AbA–CaC–BcB–CaC–AbA-stacked 5-layer MoSe2, stacking written from the bottom layer up, anion sites capitalized by HSE06 on r²SCAN+rVV10 geometries (remark: not checked against measurements) => conduction band minimum relative to the vacuum above (at 0.56 of the way from Γ to K) -3.971 eV, share of the conduction band minimum on layer 1 from the bottom 6 %, share of the conduction band minimum on layer 2 from the bottom 24 %, share of the conduction band minimum on layer 3 from the bottom 41 %, share of the conduction band minimum on layer 4 from the bottom 24 %, share of the conduction band minimum on layer 5 from the bottom 6 %